r2SCAN meta-GGA gives AlNbZr2 (P4/mmm) a colour CIELAB (L*) of 77, a colour CIELAB (a*) of 1, a colour CIELAB (b*) of -6 and a colour CIELAB (C*) of 6.

r2SCAN meta-GGA gives ScZrCu6 (Pmm2) a colour CIELAB (L*) of 76, a colour CIELAB (a*) of 3, a colour CIELAB (b*) of 1 and a colour CIELAB (C*) of 3.